Simulation summary

[r²SCAN] Si₃C (R3, #146), neutral Si monovacancy (VSi) (site 1 of 5), 48-atom cell (remark: doubtful: the result may have an error that comes from the set-up or the analysis): average outward relaxation of the first-neighbor shell around the defect = 0.005 angstrom
[GGA-PBEsol] InB₃P₂As₂ (Amm2, #38), neutral P-on-As antisite (PAs), 72-atom cell: near-Fermi-level density of states (DOS, window half-width ≈ 0.4 eV) = 0.076 states/eV per atom
[HSEsol] Rh2In3 (P-3m1), (0001) surface, 10.9 Å film (remark: doubtful: it includes the strain energy of another functional's geometry): surface energy per unit area = 1.15 J m-2
[r²SCAN] α-nickel molybdate (C2/m, #12), Al replacing Ni (AlNi) (site 1 of 2), 1 in 4 (remark: doubtful): energy of substitution = -3.65 eV
[r²SCAN] Ti5TaC5 (P-1), neutral C vacancy (site 3 of 3), 33-atom cell: near-Fermi-level density of states (DOS, window half-width ≈ 0.4 eV) = 0.349 states/eV per atom
[GGA-PBEsol] InGa₆P₃As₄ (P1, #1), neutral As monovacancy (VAs) (site 1 of 4), 28-atom cell, from the pure elements: defect formation energy = 3.14 eV
[LDA] Ni₂ZnAl₂ (P4/mbm, #127), neutral Al-on-Ni antisite (AlNi), 30-atom cell, from the pure elements (remark: doubtful: it includes the strain energy of another functional's geometry): defect formation energy = 1.68 eV
[GGA-PBEsol] PtCu3 (Pm-3m), neutral Cu vacancy, 32-atom cell: near-Fermi-level density of states (DOS, window half-width ≈ 0.4 eV) = 0.529 states/eV per atom
[HSE] SrPd4Si4, (100) film, about 8 Å thick (on the ordered crystal's own axes), with Cu for the outermost Pd: near-Fermi-level density of states (DOS, window half-width ≈ 0.2 eV) = 0.214 states/eV per atom
[PET-OMAD-S (machine-learned potential)] Mg₂YCu₂Ge₂ (R-3m, #166), In replacing Ge (InGe), 1 in 8: energy of substitution = 0.81 eV
[rev-vdW-DF2] FePdP (P4/nmm, #129), (100) surface, 10.8 Å film (remark: doubtful: it includes the strain energy of another functional's geometry): surface energy per unit area = 1.97 J m-2
[r²SCAN] titanium(III) oxide (Immm, #71): near-Fermi-level density of states (DOS, window half-width ≈ 0.4 eV) = 0.502 states/eV per atom